Calculated properties

Task: estimate the rSCAN result for cubic Sn3As4 (No. 215) (pressure: 2 GPa).
Answer: calculated minimum direct band gap 0.962 eV